Simulation summary

Task: estimate the LDA result for a Ga5N2P2As(100) slab (Imm2) (film 7.3 angstroms in thickness).
Answer: EA 4.5 eV

Task: estimate the r2SCAN+rVV10 result for copper-site vanadium in 2H-YCuO2 (P6_3/mmc) (substituted fraction x = 1/8).
Answer: total magnetic moment per cell 2 μ_B and maximum local spin moment 1.500 μ_B

Task: estimate the PBEsol result for a Zr4CoPd(101) slab (P4/mcc) (film 6.2 angstroms in thickness).
Answer: DOS within ~0.2 eV of EF 1.235 states/eV per atom

Task: estimate the r2SCAN+D3(BJ) result for Bi4TeSe3S2 (Cm).
Answer: volume per atom 29 Å3/atom

Q: What does SOGGA give for neutral carbon in an interstitial position in RhCu7 (Fm-3m) (periodic cell with 32 atoms)?
A: The DOS within ~0.4 eV of EF is 0.388 states/eV per atom.

Q: What does rVV10 give for tin-site aluminum in Pb5SnS5Te (P3m1) (substituted fraction x = 1/4)?
A: The DOS within ~0.4 eV of EF is 0.175 states/eV per atom.

Q: What does r2SCAN+SOC give for CaHf3N4 (P6_3/mmc)?
A: The DOS within ~0.4 eV of EF is 0.234 states/eV per atom.

Q: What does PBEsol give for BaSrSnTiO6 (F-43m)?
A: The ε(0) is 41.

Task: estimate the PBEsol result for B substituting for Si in Na2In2SiS6 (Cc) (1 in 4).
Answer: total magnetic moment per cell 1 μ_B and maximum local spin moment 0.242 μ_B

Q: What does r2SCAN give for the (001) surface of TiMoSi4 (C2/m) (7.1 Å film)?
A: The work function is 4.4 eV.

Task: estimate the PET-MAD-S 1.6 (machine-learned potential) result for Sc4CSeS2 (Cmmm).
Answer: transverse sound velocity vt of the polycrystalline aggregate 4.179 km s⁻¹ and Debye temperature from elastic constants 533.8 K

Task: estimate the r2SCAN result for a neutral P-on-As antisite in Cs2Sr2PAs (P4mm) (24-atom cell).
Answer: mean outward relaxation of the nearest neighbours around the defect -0.029 Å and maximum host-atom displacement 0.092 Å

Task: estimate the r2SCAN result for a RuP3(001) slab (P-1) (film 10.9 angstroms in thickness).
Answer: work function 5.2 eV

Q: What does TPSS give for a (10-10) slab of potassium bismuth disulfide (KBiS2) (P-3m1) (film 7.0 angstroms in thickness)?
A: The valence band maximum below the vacuum level is 5.3 eV.

Task: estimate the r2SCAN result for a neutral sulfur-site vacancy (site 6 of 7) in TaW3S7Se (Pm) (periodic cell with 24 atoms).
Answer: DOS within ~0.4 eV of EF 0.282 states/eV per atom

Q: What does PET-OMat-S (machine-learned potential) give for NiRu8 (I4/mmm)?
A: The Voigt–Reuss–Hill shear modulus is 161.1 GPa, the Young's modulus (Voigt–Reuss–Hill average) is 404.6 GPa, the stiffness matrix element C11 is 519.9 GPa, the stiffness matrix element C12 is 105.4 GPa, the stiffness matrix element C13 is 203.9 GPa and the stiffness matrix element C33 is 423.8 GPa.

Q: What does MS0 give for the (001) surface of Ti3VC3 (Cmcm) (10.8 Å film)?
A: The work function is 3.9 eV.

Task: estimate the LDA result for a neutral nitrogen-site vacancy (next to 1 Ge and 3 Zr) in Zr3Ge2SiN8 (Imm2) (periodic cell with 28 atoms) (remark: doubtful: the moment doesn't fit the electron count, so bands are partly filled on this k-mesh).
Answer: total magnetic moment per cell 0.582 μ_B and maximum local spin moment 0.135 μ_B

Q: What does r2SCAN+SOC give for a NbAuAl(110) slab (I4mm) (film 8.4 angstroms in thickness)?
A: The DOS within ~0.2 eV of EF is 0.528 states/eV per atom.

Task: estimate the MS1 result for a MgHfNi2Bi2(110) slab (I-42d) (film 6.5 angstroms in thickness) (remark: doubtful).
Answer: work function 4.0 eV

Task: estimate the PBEsol result for Pt2NiAgCu8 (P2/m).
Answer: DOS within ~0.4 eV of EF 0.587 states/eV per atom

Q: What does PBEsol give for silicon-site tin in HfNi4Si2 (P4_2/mnm) (substituted fraction x = 1/8)?
A: The DOS within ~0.4 eV of EF is 0.739 states/eV per atom.

When Nb2O5 (phase not stated) is measured, the formation enthalpy is -1896.5 kJ/mol.
Task: estimate the r2SCAN+D3(BJ) result for R-Nb2O5 (C2/m) (remark: doubtful: it includes the strain energy of another functional's geometry).
Answer: formation energy per atom -2.9 eV per atom

Q: What does r2SCAN+SOC give for aluminum-site germanium in PtZn2Al (P6_3/mmc) (substituted fraction x = 1/8)?
A: The substitution energy is 1.0 eV.

Q: What does r2SCAN+D3(BJ) give for a two-dimensional structure of CaSn2S5 (Pmmn) (layer count 2)?
A: The average nearest-neighbor distance is 2.427 Å, the thickness t measured between outermost atomic centres is 15.22 Å and the average layer-to-layer distance is 8.738 Å.

Q: What does HSE06 give for a neutral lutetium-site vacancy in Lu2AlNbO7 (Cm) (periodic cell with 33 atoms) (remark: doubtful: two programs disagree under PBEsol)?
A: The total magnetic moment per cell is 3 μ_B.

Q: What does r2SCAN give for a W2IrPt(110) slab (P4/mmm) (film 9.6 angstroms in thickness)?
A: The average nearest-neighbor distance is 2.677 Å, the slab thickness between the outermost nuclei is 7.617 Å and the minimum interatomic distance is 2.634 Å.

Task: estimate the PBEsol result for V2In (I4/mmm).
Answer: stiffness matrix element C33 220.4 GPa, stiffness matrix element C44 111.4 GPa, Poisson's ratio from the Hill-averaged bulk and shear moduli 0.245, longitudinal wave velocity of the polycrystalline aggregate 5.897 km s⁻¹, transverse sound velocity vt of the polycrystalline aggregate 3.429 km s⁻¹ and Debye temperature from elastic constants 453.9 K

Task: estimate the PBEsol result for copper-site hafnium in CuCNS (P6_3mc) (substituted fraction x = 1/8).
Answer: substitution energy 2.0 eV

Q: What does r2SCAN give for Ba2Sr2PdAu3 (Pmm2)?
A: The DOS within ~0.4 eV of EF is 0.549 states/eV per atom and the ΔE_mix vs. Pmm2 Sr4PdAu3 and Pmm2 Ba4PdAu3 is 7.623 meV per atom.

Task: estimate the SCAN result for a SnSi8C(010) slab (Cm) (film 5.6 angstroms in thickness).
Answer: work function 4.8 eV

Q: What does LDA give for a Mg2CdZn2Se5(100) slab (Imm2) (film 6.2 angstroms in thickness) (remark: doubtful: it includes the strain energy of another functional's geometry)?
A: The surface energy is 0.6 J/m².